First-principles data

compound  symmetry  system  method  remark  surface formation energy [J/m²]
Cu2HgGeSe2Te2 (110)  Fmm2, orthorhombic  11.9 Å film  r2SCAN+SOC  doubtful: it includes the strain energy of another functional's geometry  0.45